DFT results

When H2O2-mediated cleavage of the Hf–N bond in aqueous solution (O–O bond preserved, oxidised hafnium nitride surface modelled as a Hf(OH)3-NHHf(OH)3 cluster) (explicit solvation by 3 further H2O, 1 mol dm⁻³ etchant, mechanism in which the metal first coordinates the new ligand) is calculated with ωB97M-V/SMD//B3LYP-D4 (remark: this method missed its lab check; in ωB97M-V/SMD it lies below a neighboring minimum, so is no barrier from that side; includes the metal's uptake of water; the metal may hold too few waters; forms with a further bridge, which can be much lower, were left out), the Gibbs free energy ΔG at 25 °C of the second transition state, in which the Hf–O bond forms and hydrogen is transferred, referenced to infinitely separated reactants is -171.1 kJ/mol.
We ran transition-state theory on rev-vdW-DF2//r2SCAN+rVV10 on the reaction PhSH → S* + C6H5* + H* (in which further bonds part too; PhSH = benzenethiol) on W(110) (clean surface) (10 Pa gas pressure, 1.13 nm² cell) (remark: this method missed its lab check on sticking probabilities; a lower path may exist; with estimated vibrations) and found that its log k (base 10, k in s⁻¹) for the surface reaction from the adsorbed state at 250 °C is 9.0.
When the gas-phase reaction Nb((CH3)3CN)(N(CH3)2)3 → Nb(CH3C(CH3)N)(N(CH3)2)3 + CH3 is calculated with optB88-vdW//PBE0-D3(BJ) (remark: not checked against measurements), the molar enthalpy of reaction at 298 K is 262.9 kJ/mol.
When the H-transfer step from adsorbed CH3CH2CHC to the Rh(111) surface, CH3CH2CHC* → CH3CHCHC* + H* is calculated with rev-vdW-DF2 (remark: this method missed its lab check), the barrier height from the adsorbed reactant to the transition state is 0.73 eV.
We ran harmonic transition-state theory on RPBE//rev-vdW-DF2 on the surface reaction SiCl2OC(CH3)(CHC(CH3)(O))(ads) → acac(ads) + SiCl2(ads) on MnP-type RhSi(011) with Si termination (lattice parameters b < a < c) (acac: acetylacetonate) (remark: the saddle has no imaginary mode on a rigid slab) and found that its log10 kf(200 °C) in s⁻¹ is 7.3, its log10 kf(300 °C) in s⁻¹ is 8.6, its log10 kf(400 °C) in s⁻¹ is 9.4 and its log10(k_rev/s⁻¹) at 300 °C, per site at unit coverages is 11.1.
When LuPd2Si2 in I4/mmm (r2SCAN structure) is calculated with PBEsol + Boltzmann transport with a constant mean free path (remark: the same calculation in r2SCAN missed its lab check), the Hall carrier concentration nH at 295 K (from the magnitude of the mean RH) is 9.17 ×10²² cm⁻³ and the Hall mobility per nm of mean free path at 295 K is 0.623 cm²/Vs.
When the reaction MoO2F2* + B* → MoO2F* + BF* on Mo(110) is calculated with r2SCAN+rVV10//rev-vdW-DF2 (remark: the same calculation in rev-vdW-DF2 missed its lab check; the barrier may be too low, as DFT didn't follow the whole path; a lower minimum lies just before the saddle), the energy barrier measured from the isolated adsorbed reactants is 0.50 eV.
We ran scalar-relativistic r2SCAN on an isolated pair of neutral S and Ag atoms (lowest electronic state found, classical scattering by the repulsive part of the potential, by centre-of-mass energy) (remark: not checked against measurements) and found that its MTCS at 100 eV is 3.74 Å², its MTCS at 300 eV is 2.35 Å², its MTCS at 1000 eV is 1.25 Å² and its MTCS at 3000 eV is 0.605 Å².
When the reaction OH* + Si(nBu)(OH)3 → C4H11O3Si* + H2O (Si(nBu)(OH)3 = butyltrihydroxysilane) on amorphous HfO2 surface with an OH density of 6.7 nm⁻² (1.19 nm² supercell) is calculated with HSE06-D3(BJ)//r2SCAN+rVV10 (remark: not checked against measurements; one patch of a glass that a learned potential made), the adsorbed-product state energy with respect to the isolated reactants is -2.13 eV, the overall reaction energy, separated reactants to separated products is -1.18 eV and the desorption energy E_des of the gas-phase product is 0.95 eV.
We ran rev-vdW-DF2 on Ni3C in R-3c (remark: not checked against measurements) and found that its ΔEf is 0.04 eV per atom. As measured, Ni3C (hexagonal, R-3c) has a formation enthalpy of 0.0933 eV/atom (298 K).
We ran ωB97M-V/SMD//B3LYP-D4 on the aqueous cleavage of the Si-O bond of SiH(OH)2-OSiH3 (a cluster model of hydrogen silsesquioxane) by HF with H3O⁺ (3 further explicit waters, etchant at 1 mol/L, its parts already together, associative path) (remark: this method missed its lab check) and found that its Δ‡G at 25 °C (greatest increase from the reactants or any preceding local minimum) is 58.9 kJ/mol and its common logarithm of the transition-state theory (TST) rate per bond per second with 1 molar pre-associated etchant at 25 °C is 2.5.
We ran HSE06-D3(BJ)//r2SCAN+rVV10 on the reaction Al(acac)* + F* + Sn(acac)2(g) → Al(acac)2* + SnF(acac)(g) at a top Al atom (originally bonded to 5 F) on amorphous AlF3 (a-AlF3) (1.39 nm² surface cell) (remark: not checked against measurements; crowded by its periodic images; one site of one small amorphous model) and found that its energy change on ligand uptake is -0.92 eV.
When interstitial B at the metastable form of the Σ5 (310)[001] symmetric tilt grain boundary in θ-CuAl2 (areal solute density 1/0.91 nm⁻²) is calculated with RPBE (remark: not checked against measurements), the energy of the solute at its most stable segregation site minus that at an interstitial site in bulk CuAl2 is -0.56 eV.
We ran DFT (LDA) on Mg-Si co-doped wurtzite GaN with 16.7% Mg and 16.7% Si on the cation sites (0 GPa, Ga32Mg8Si8N48 quasirandom supercell, single configuration) (remark: not checked against measurements) and found that its clamped static relative permittivity perpendicular to the c axis is 9.71 and its ε33^S (static) is 10.70.
We ran transition-state theory on HSE06-D3(BJ)//r2SCAN+rVV10 on the reaction N-WF5* + NH3 → N-WF4(NH2)* + HF (co-reactant's ligand exchange; following N-H* + WF6 → N-WF5* + HF; the grafted W is bonded to one N of the surface; one surface proton has also moved) on β-Si3N4(0001) terminated with 6.0 NH2 and 6.0 NH groups per nm² (1.50 nm² surface cell) (remark: r2SCAN+rVV10 missed its lab check on barriers; the products lie above the transition state) and found that its log₁₀ of the rate of crossing the barrier from the gas, per free site, in s⁻¹, at p = 1 Torr and T = 100 °C is -5.2, its log₁₀ of the rate of crossing the barrier from the gas, per free site, in s⁻¹, at p = 1 Torr and T = 200 °C is -4.0, its log₁₀ of the rate of crossing the barrier from the gas, per free site, in s⁻¹, at p = 1 Torr and T = 300 °C is -3.1, its log₁₀ of the rate of crossing the barrier from the gas, per free site, in s⁻¹, at p = 1 Torr and T = 400 °C is -2.5, its log10 of the rate constant in s⁻¹ from the adsorbed state at 100 °C is 0.0 and its log10 of the rate constant in s⁻¹ from the adsorbed state at 200 °C is 2.2.
We ran HSE06 on r2SCAN+rVV10 geometries on wurtzite GaN with Ca on 4.17% of the cation sites and Nb on 2.08% of the cation sites (stress-free, one quasi-random Ga45Ca2NbN48 cell, lowest unconstrained path found for polarization reversal in 48 formula units) and found that its calculated electronic band gap (at the transition state) is 2.92 eV.